Computed values

Compound & Space group & Case & Theory & Substitution energy [eV] \\
\hline
MnO6Ti2Zn & R3, #146 & Al_Zn, 1 in every 4 substituted & r2SCAN+rVV10 & -2.11 \\